| crystal | system | method | remark | reaction energy of the ligand's uptake [eV] |
|---|---|---|---|---|
| F-terminated bixbyite In2O3(111) (3.4 F nm⁻²) | reaction InBr* + F* + HBr(g) → InBr2* + HF(g) at a top In atom (originally bonded to 3 O and 3 F), simulation cell with a 1.78 nm² cross-section parallel to the surface | rev-vdW-DF2//r²SCAN+rVV10 | not checked against measurements; a state may be metastable | -0.42 |